DFT results

With vdW-DF-cx, we obtain for VZrS2Se2 [P-6m2] a D(E) averaged from about 0.2 eV below to about 0.2 eV above EF of 0.460 states/eV per atom, a DOS spin polarization near EF of -25.17 % and a largest local spin magnetic moment μ_spin of 1.068 μ_B. With GGA-PBEsol, we obtain for MoWY2Si2C [Cm] (-1% strain applied along the [001] axis) a D(E) averaged from about 0.2 eV below to about 0.2 eV above EF of 0.264 states/eV per atom, a total energy per atom referenced to zero strain of 0.860 meV/atom and a σ (uniaxial, tension positive) of -1.564 GPa. Calculations on intermetallic AgInPb5 [P4/mmm] with HSE yield a D(E) averaged from about 0.2 eV below to about 0.2 eV above EF of 0.354 states/eV per atom. With GGA-PBEsol, we obtain for intermetallic Ti3Ga4 [Immm] (fixed Zr3Ga4 cell) a D(E) averaged from about 0.2 eV below to about 0.2 eV above EF of 0.708 states/eV per atom. Calculations on A15 AuNb3 (biaxial ε∥ = -3%, (111) plane) with r²SCAN yield a D(E) averaged from about 0.2 eV below to about 0.2 eV above EF of 1.232 states/eV per atom, a total energy per atom referenced to zero strain of 20.28 meV/atom and a mean in-plane normal stress in the tension-positive convention of -6.811 GPa. Calculations on Nb2WS4Se2 [P3m1] (biaxial ε∥ = +4.5%, (0001) plane) with rev-vdW-DF2 yield a D(E) averaged from about 0.2 eV below to about 0.2 eV above EF of 0.729 states/eV per atom, a total energy per atom referenced to zero strain of 51.76 meV/atom and a mean in-plane normal stress in the tension-positive convention of 8.575 GPa. Calculations on Sc2InSe [P63/mmc] with HSE yield a D(E) averaged from about 0.2 eV below to about 0.2 eV above EF of 0.414 states/eV per atom. With GGA-PBEsol, we obtain for ZnGeTe2 [P4/mmm] a D(E) averaged from about 0.2 eV below to about 0.2 eV above EF of 0.318 states/eV per atom and an average Fermi velocity of 5.210 10⁵ m/s. Calculations on rock-salt zinc telluride [Fm-3m] with WC yield a D(E) averaged from about 0.2 eV below to about 0.2 eV above EF of 0.510 states/eV per atom and an average Fermi velocity of 6.684 10⁵ m/s. Calculations on magnesium tin selenide (MgSnSe2) [P4/mmm] (fixed MgPbSe2 cell) with BEEF-vdW yield a D(E) averaged from about 0.2 eV below to about 0.2 eV above EF of 0.071 states/eV per atom. Calculations on Nb2BiS6 [C2/m] (-1.5% biaxial strain in the (001) plane) with DFT-LDA yield a D(E) averaged from about 0.2 eV below to about 0.2 eV above EF of 0.211 states/eV per atom. With vdW-DF3-opt1, we obtain for intermetallic Rh2In2Sn [P-3m1] a D(E) averaged from about 0.2 eV below to about 0.2 eV above EF of 0.444 states/eV per atom. Calculations on Sc2SbSe [R-3m] with r²SCAN-L yield a D(E) averaged from about 0.2 eV below to about 0.2 eV above EF of 0.512 states/eV per atom and an average Fermi velocity of 4.659 10⁵ m/s. Calculations on gold monosulfide [Fm-3m] with TPSS yield a D(E) averaged from about 0.2 eV below to about 0.2 eV above EF of 0.447 states/eV per atom and an average Fermi velocity of 10.06 10⁵ m/s. With MS2, we obtain for MnAu2Sn [Fm-3m] (+1.5% uniaxial strain along [111], other dimensions held) a D(E) averaged from about 0.2 eV below to about 0.2 eV above EF of 0.263 states/eV per atom, an average Fermi velocity of 9.170 10⁵ m/s, a DOS spin polarization near EF of -33.83 %, a largest local spin magnetic moment μ_spin of 4.003 μ_B, a total energy per atom referenced to zero strain of 1.797 meV/atom and a σ (uniaxial, tension positive) of 2.163 GPa. With GGA-PBEsol, we obtain for intermetallic Rh7Tl [Fm-3m] a D(E) averaged from about 0.2 eV below to about 0.2 eV above EF of 1.106 states/eV per atom, a G_Hill of 128.1 GPa, an isotropic Young's modulus in the Voigt–Reuss–Hill (VRH) scheme of 329.1 GPa, an elastic stiffness constant C11 of 371.3 GPa, an elastic stiffness constant C12 of 197.2 GPa and an elastic stiffness constant C44 of 165.9 GPa. With DFT-LDA, we obtain for Ni3Sn [Fm-3m] (at 8 GPa) a D(E) averaged from about 0.2 eV below to about 0.2 eV above EF of 0.663 states/eV per atom and an average Fermi velocity of 4.864 10⁵ m/s. With HISS, we obtain for intermetallic Mg4PdPt2 [R-3m] a D(E) averaged from about 0.2 eV below to about 0.2 eV above EF of 0.262 states/eV per atom. With DFT-LDA, we obtain for intermetallic ZrFeRhTl [F-43m] a D(E) averaged from about 0.2 eV below to about 0.2 eV above EF of 0.333 states/eV per atom and an average Fermi velocity of 2.621 10⁵ m/s. Calculations on yttrium scandium carbide (Y3Sc3C2) [C2/m] (C2/m-type order, 61% pairs of dissimilar atoms) with HSE yield a D(E) averaged from about 0.2 eV below to about 0.2 eV above EF of 0.798 states/eV per atom. With HSE, we obtain for intermetallic La2Rh4PdBi3 [P-4m2] a D(E) averaged from about 0.2 eV below to about 0.2 eV above EF of 0.352 states/eV per atom. With vdW-DF2, we obtain for intermetallic Sc3NiZn2 [P-3m1] (at a pressure of 9 GPa) a D(E) averaged from about 0.2 eV below to about 0.2 eV above EF of 0.722 states/eV per atom. With r²SCAN, we obtain for Co4Al2Si3Ge [Cm] (at 10 GPa) a D(E) averaged from about 0.2 eV below to about 0.2 eV above EF of 0.272 states/eV per atom. With GGA-PBEsol, we obtain for A15 Ti3Ir [Pm-3n] (+2.25% uniaxial strain along [110]) (remark: doubtful: the cells may differ in a second way, such as a distortion that only some of them made, so their differences needn't come from the stated change) a D(E) averaged from about 0.2 eV below to about 0.2 eV above EF of 1.244 states/eV per atom.